DFT results

With r2SCAN, we obtain for the (110) surface of WCrCo2B2 (Pmn21) a surface energy σ of 3.3 J/m². With r2SCAN, we obtain for the (110) surface of Lu2InSi2 (P4/mbm) a WF of 3.6 eV. With r2SCAN, we obtain for triclinic LiCd₂Zn₂AlS₆ (P1, No. 1) (gap: HSE06, wavelength: 589, thickness: 500) a computed Kane energy at the minimum direct band gap of 6.01 eV. Calculations on tetragonal Ta₃W₂AuSb (I4/mmm, No. 139) with r2SCAN yield an atomic volume of 19 Å³ per atom. Calculations on PdSbAs (P213) with r2SCAN yield a formation energy per atom of -0.3 eV atom⁻¹. With r2SCAN, we obtain for orthorhombic Y₂CoGe₄ (Amm2, No. 38) an incompressibility of 92 GPa. With r2SCAN, we obtain for cubic Mn₂Pd₆B (Fm-3m, No. 225) a formation energy per atom of -0.5 eV atom⁻¹. Calculations on RhPdCu2ZnAl3 (P4mm) with r2SCAN yield a magnetic moment of 0.0 μ_B/atom.